Computed values

## Ti₂MoSb in P4/mmm, No. 123, (110) surface, thickness t = 12.0 Å
WC results
work function: 4.4 eV

## CoAuSn₄, (101̄0)-oriented film, film thickness ~8 Å, {211}-oriented with respect to the parent cubic axes, Bi in place of the outermost Sn
HSE12s results
remark: doubtful: a label or description may not fit the structure that was computed
work function: 4.4 eV